DFT results

[DFT-PBEsol] Al2Ga2Te2SeS, sheet: mixing energy relative to isostructural Ga4Te2SeS and Al4Te2SeS sheets = -1.906 meV/atom